DFT results

A sheet of ZrSe2 was studied in HSEsol, where its conduction band minimum below the vacuum level equals 5.0 eV.
A nanosheet of ordered AlSe₀.₅S₀.₅ was studied in PBEsol+D3(BJ) (remark: doubtful), where its conduction band minimum below the vacuum level equals 3.9 eV.
Within LDA, a nanosheet of HfSeO (remark: doubtful) is found to have a conduction band minimum below the vacuum level of 3.2 eV.
A nanosheet of InBi₂SbTe₆ (biaxial in-plane strain ε = +1%) was studied in HSE06 (remark: doubtful), where its conduction band minimum below the vacuum level equals 4.5 eV.
Within LDA, a nanosheet of GaIn₃Se₃S is found to have a conduction band minimum below the vacuum level of 4.4 eV.
Within r²SCAN, a nanosheet of WSSe (remark: doubtful) is found to have a conduction band minimum below the vacuum level of 3.5 eV.
Within rSCAN, a nanosheet of InSe is found to have a conduction band minimum below the vacuum level of 3.6 eV.
Within MS2, a nanosheet of MoSSe (remark: doubtful) is found to have a conduction band minimum below the vacuum level of 4.4 eV.
A nanosheet of Sn₂HfS₅Se (biaxial in-plane strain ε = -1.5%) was studied in optB88-vdW (remark: doubtful), where its conduction band minimum below the vacuum level equals 5.9 eV.
Within PBEsol, a nanosheet of ordered W₀.₅Mo₀.₅Te₂ is found to have a conduction band minimum below the vacuum level of 3.7 eV.
Within WC, a sheet of MoSeTe (remark: doubtful) is found to have a conduction band minimum below the vacuum level of 4.2 eV.
A nanosheet of ZrHfSe₂Te₂ (biaxial in-plane strain ε = +3.6%) was studied in PBE (remark: doubtful), where its conduction band minimum below the vacuum level equals 4.8 eV.
Within PBEsol, a nanosheet of ordered In₀.₅Ga₀.₅Se (remark: doubtful) is found to have a conduction band minimum below the vacuum level of 4.2 eV.
A nanosheet of GeSb₂SeTe₃ (biaxial in-plane strain ε = +1%) was studied in PBEsol (remark: doubtful), where its conduction band minimum below the vacuum level equals 4.7 eV.
A nanosheet of In₂SbBr (cell parameters taken from In₂SbCl) was studied in vdW-DF-C09 (remark: doubtful), where its conduction band minimum below the vacuum level equals 3.0 eV.
A sheet of In5GaTe4Se2 (+3% biaxial strain in its plane) was studied in HSE06, where its conduction band minimum below the vacuum level equals 4.1 eV.
Within PBE, a nanosheet of WS₂ (biaxial in-plane strain ε = -1%) is found to have a conduction band minimum below the vacuum level of 3.7 eV.
Within r²SCAN, a nanosheet of ZnSn₂O₃ (biaxial in-plane strain ε = +4%) (remark: doubtful: it relaxed to a cell whose proportions differ from the given one's by over 8%) is found to have a conduction band minimum below the vacuum level of 2.8 eV.
A sheet of MoO3 (-0.8% biaxial strain in its plane) was studied in TPSS, where its conduction band minimum below the vacuum level equals 6.7 eV.
A nanosheet of ordered MoS₁.₅Te₀.₅ (biaxial in-plane strain ε = +3%) was studied in PBEsol, where its conduction band minimum below the vacuum level equals 4.3 eV.
A nanosheet of ordered GaTe₀.₅Se₀.₅ was studied in LDA (remark: doubtful), where its conduction band minimum below the vacuum level equals 4.5 eV.
A nanosheet of GaInSSe (biaxial in-plane strain ε = -0.5%) was studied in HSE06@PBE, where its conduction band minimum below the vacuum level equals 4.2 eV.
A sheet of Ge2SeTe (-2% uniaxial strain in its plane, at right angles to a shortest lattice vector) was studied in LDA, where its conduction band minimum below the vacuum level equals 3.9 eV.
A nanosheet of MoV₂O₈ was studied in PBE (remark: doubtful), where its conduction band minimum below the vacuum level equals 7.2 eV.